First-principles data

| formula | case | theory | remark | result |
|---|---|---|---|---|
| N-decorated O vacancy near the interface of amorphous HfO2 on amorphous SiO2 | at a depth of 2.0 Å in amorphous HfO2 from interface 1 | HISS | one site in one model; the same calculation in HSE06 missed its lab check | transition level above valence band of amorphous HfO2 (+2/-1) 2.03 eV |
| extra O atom at an interstitial site near the amorphous HfO2/amorphous Al2O3 interface | a-HfO2 side, 1.8 Å from interface 1, nearest neighbors 2 Al and 1 O (q = +2), 4 Al (q = -2) | DFT (r2SCAN) | one site in one model; one charge is only metastable; the glass itself may hold the carrier; the defect moves or rebonds away from this site; its depth differs with its charge; the same calculation in HSE06 missed its lab check | transition level above valence band of amorphous HfO2 (+2/0) -0.08 eV; transition level above valence band of amorphous HfO2 (+1/0) -0.18 eV |